Calculated properties

Within transition-state theory on rev-vdW-DF2//r²SCAN+rVV10, the reaction Ru(PhEt)(Et-chd) → Ru(PhEt)* + Et-chd (Ru(PhEt)(Et-chd) = (1-ethyl-1,4-cyclohexadiene)(ethylbenzene)ruthenium) on pristine amorphous HfO<sub>2</sub> (supercell area 1.19 nm², p<sub>gas</sub> = 10 Pa) (remark: this method missed its lab check on desorption; one patch of a glass that a learned potential made) is found to have a −k<sub>B</sub> d ln k<sub>des</sub>/d(1/T) of the gaseous product at 250 °C of 0.68 eV and a common logarithm of k<sub>des</sub> in s⁻¹ for the volatile product at 250 °C of 10.3.
The reaction O-H* + Si(nBu)(OH)3 → O-Si(nBu)(OH)2* + H2O (Si(nBu)(OH)3 = butyltrihydroxysilane) on amorphous SiO<sub>2</sub> surface bearing 4.1 OH groups per nm² (supercell area 1.45 nm², p<sub>gas</sub> = 10 Pa) was studied in transition-state theory on ωB97M-V//r²SCAN+rVV10 (remark: not checked against measurements; one patch of a glass that a learned potential made; the slab has a lower form; with estimated vibrations), where its −k<sub>B</sub> d ln k<sub>des</sub>/d(1/T) of the gaseous product at 250 °C equals 0.46 eV and its common logarithm of k<sub>des</sub> in s⁻¹ for the volatile product at 250 °C equals 10.0.